Calculations on monoclinic RbCr<sub>3</sub>O<sub>5</sub> [P2<sub>1</sub>/m] with r2SCAN yield a density of 5.07 g/cm³, an energy above competing phases of 19 meV/atom and a cohesive energy of 5.11 eV/atom.
Calculations on triclinic Pb<sub>5</sub>V<sub>3</sub>O<sub>13</sub> [P-1] with r²SCAN+U yield a density of 7.10 g/cm³ and an energy above competing phases of 39 meV/atom.